| Formula | Space group | System | Method | Remark | Density of states within about 0.2 eV of the Fermi energy [states/eV per atom] |
|---|---|---|---|---|---|
| ordered GaAs₀.₅Sb₀.₅ | R3m | on the lattice of In2AsSb | PBE | doubtful | 0.094 |